Crystal  Space group  System  Method  Result
GdInO2  C2/c, monoclinic  -  r2SCAN meta-GGA  magnetization M 0.00 μB per atom
LaCoGe  P4/nmm, tetragonal  -  r2SCAN meta-GGA  crystal density 7.09 g/cm^3; energy relative to competing phases 35 meV per atom; cohesive energy Ec 4.78 eV atom⁻¹; DOS at the Fermi level 0.35 per eV per atom
Ta2CoB2(310)  P4/mbm, tetragonal  -  DFT (PBEsol)  work function Φ 4.52 eV
Sr3Er2Ru12O36  P-3m1, trigonal  bands: r2scan  r2SCAN meta-GGA  W (frontier d-orbital bandwidth) 2.38 eV; dominant hopping parameter t for the frontier d bands 0.488 eV; dimensionality of the network of ions linked by large transfer integrals 2; spread of the on-site energies of the frontier d orbitals 0.32 eV